Computed values

loss of one Cl atom from adsorbed RhCl(PF3)2 to the Rh(211) surface, leaving Rh(PF3)2* and Cl*, at an oxygen precoverage of 7.9 atoms per nm², 1.78 nm² of surface per periodic cell by rev-vdW-DF2 (remark: the barrier may be far too high, as the path may not begin at the reactant's lowest pose; the saddle has no imaginary mode on a rigid slab; the layer rearranges into a higher form than its reference, and a lower one may exist) → dTS(Rh-Cl), breaking bond 3.89 Å, Q_ads^TS (Bader, net) -0.30 e, ZPE correction to Ea,fwd -0.01 eV
RhCl(CO)2* → Rh(CO)2* + Cl* on Rh-precovered Al/Rh-terminated RhAl(110) (15.8 Rh/nm²), 1.01 nm² of surface per periodic cell by rev-vdW-DF2 → dTS(Rh-Cl), breaking bond 2.71 Å, imaginary frequency of the transition state (magnitude, rigid slab) 47 cm^-1, Q_ads^TS (Bader, net) -0.76 e, ZPE correction to Ea,fwd -0.04 eV